DFT results

monoclinic ordered Cs0.5Rb0.25K0.25CdSb [C2/m], under 2 GPa | DFT (r2SCAN) | distance from Cs to its farthest first-shell neighbor 4.004 Å | volume change -8.173 %
hexagonal Sb2Te [P-3m1], +3% uniaxial strain along [11-20] | rVV10 | N(E) within ~0.2 eV of E_F 0.082 states/eV per atom | total energy per atom referenced to zero strain 4.423 meV atom⁻¹ | uniaxial stress (tension positive) 1.372 GPa
Tl2RbAsF6 [Fm-3m] | GW (G₀W₀@PBEsol) | calculated VBM–CBM gap 4.1 eV
cubic BiK2O6Ru [Fm-3m], at the lattice parameters of K2NbRuO6 | DFT (LDA) | magnetic moment 0.2 Bohr magnetons per atom
tetragonal Al2LaSiZn [I4mm] | vdW-DF-C09 | volume 19 Å^3/atom
orthorhombic N5Ta2W3 [Amm2], ε_biax = +1% in the (001) plane | DFT-PBEsol | volume 10 Å^3/atom
hexagonal BaRh3Sn2 [P6/mmm], ε_biax = -1% in the (11-20) plane | r2SCAN+SOC (remark: doubtful) | total energy per atom referenced to zero strain 3.134 meV atom⁻¹
tetragonal NdSbSc [I4/mmm] | DFT-PBEsol | N(E) within ~0.2 eV of E_F 2.453 states/eV per atom | spin polarization near E_F 78.79 % | largest local spin magnetic moment μ_spin 3.607 μ_B
tetragonal IrZr2 [I4/mcm] | DFT-PBEsol | N(E) within ~0.2 eV of E_F 1.177 states/eV per atom
trigonal Cl6NaZr2 [P-31m], at the lattice parameters of NaTi2Cl6 | DFT (LDA) | N(E) within ~0.2 eV of E_F 0.998 states/eV per atom
monoclinic HgPb2Se3SnTe [Pm], under 3 GPa | hybrid DFT (HSE06) | calculated VBM–CBM gap 0.0 eV
trigonal Al4CoCu5 [P3m1] | HISS (remark: doubtful: the run may have ended in a false, metastable or unconverged electronic or spin state) | magnetic moment 0.2 Bohr magnetons per atom
rhombohedral AsCdGaSe [R3m] | DFT (r2SCAN) | Debye temperature from elastic wave velocities 257.8 K
orthorhombic ordered Sc0.25Al0.5Ga0.25N [Cmmm] | hybrid DFT (HSE06) | calculated smallest direct gap 3.594 eV | orientationally averaged effective hole mass (harmonic average) 0.572 m0
cubic AlCoNbNi [F-43m] | revTPSS (remark: doubtful: the cell isn't fully relaxed) | N(E) within ~0.2 eV of E_F 0.814 states/eV per atom | mean Fermi velocity ⟨v_F⟩ 2.529 10⁵ m/s | spin polarization near E_F -47.95 % | G_H 51.07 GPa | Hill-averaged Young's modulus 141.1 GPa | c11 217.5 GPa
monoclinic Br4HgPbTl2 [C2/m] | rev-vdW-DF2 | orientationally averaged effective hole mass (harmonic average) 0.534 m0
monoclinic ordered In2.5Ga0.5NAs2 [Cm], ε_biax = -1% in the (010) plane | PET-OMAD-S (machine-learned potential) | total energy per atom referenced to zero strain 1.666 meV atom⁻¹ | mean biaxial stress (tension positive) -1.177 GPa
triclinic C9H7As3 [P-1], under 2 GPa | HSE06+D3(BJ) | calculated smallest direct gap 1.059 eV
orthorhombic Co2FeZr2 [Immm] | SCAN+rVV10 | N(E) within ~0.2 eV of E_F 0.875 states/eV per atom | spin polarization near E_F -15.92 % | largest local spin magnetic moment μ_spin 2.593 μ_B
tetragonal N3Nb2V [I4/mmm] | DFT-PBEsol | magnetic moment 0.1 Bohr magnetons per atom
tetragonal Cr7Ga [I4/mmm] | PBEsol+DMFT | largest screened d-shell local moment in the paramagnetic phase 0.321 μ_B | largest instantaneous d-electron local moment 2.022 μ_B | QP mass enhancement 1.336
Na2AgBiS4 [P2] | PET-OMAD-S (machine-learned potential) | Debye temperature from elastic wave velocities 229.4 K
orthorhombic Al2NP [Amm2] | r2SCAN+rVV10 | E_f -0.6 eV atom⁻¹
Ba2CrNbO6 [Fm-3m] | hybrid DFT (HSE06) (remark: not the ground state) | calculated VBM–CBM gap 3.3 eV